- Gd3NiAg2 (space group P4/mmm): PBEsol+DMFT largest persistent d-electron local moment in the paramagnet 0.063 μ_B, max. d-shell μ_inst 1.028 μ_B, quasiparticle mass enhancement factor m*/m_b 1.066
- WMoRhAl9 (space group P312): MACE-MPA-0 (machine-learned potential) formation energy per atom -0.28 eV atom⁻¹
- Na3Nb2BiO9 (space group P-3m1): HSE formation energy per atom -2.02 eV atom⁻¹
- Nb6IrNi (space group Pm-3): GGA-PBEsol Poisson's ratio (Hill) 0.314, polycrystalline longitudinal sound velocity 5.772 km/s, transverse sound velocity v_t of the polycrystalline aggregate 3.006 km/s, Debye temperature from elastic constants 394.8 K
- CsZnI3 (space group Cmc21), 3 GPa: revM06 calculated E_g 5.58 eV
- Ag2In (space group Cmcm), -0.75% (001) biaxial strain: GGA-PBEsol (remark: doubtful: the k-mesh, or the interpolation on it, may be too coarse) wavenumber of the lowest-lying optical phonon at the Brillouin zone centre (negative if imaginary) 63.88 cm^-1
- CdHg3Te4 (space group Amm2), under +3.6% shear between [001] and [100]: r²SCAN (remark: without LO-TO splitting) maximum zone-center phonon frequency (no LO-TO splitting) 142 cm^-1
- AuCuAg (space group P3m1): MACE-MPA-0 (machine-learned potential) elastic tensor component C11 160.2 GPa, elastic tensor component C12 86.12 GPa, elastic tensor component C13 66.81 GPa, elastic tensor component C33 180.0 GPa, elastic tensor component C44 19.76 GPa
- tungsten thiotetrachloride (space group P-1), 1.5 GPa: HSE06+D3(BJ) (remark: without LO-TO splitting) maximum zone-center phonon frequency (no LO-TO splitting) 596 cm^-1
- AgGa4AlS8 (space group P-42m): r²SCAN (remark: without LO-TO splitting) maximum zone-center phonon frequency (no LO-TO splitting) 441 cm^-1
- SrOs2O6 (space group P-31m), +1.5% (0001) biaxial strain: SevenNet-l3i5 (machine-learned potential) volume per atom 14.6 Å^3/atom
- Ruddlesden-Popper barium orthostannate (space group I4/mmm), -0.8% (001) biaxial strain: r²SCAN (remark: without LO-TO splitting) maximum zone-center phonon frequency (no LO-TO splitting) 635 cm^-1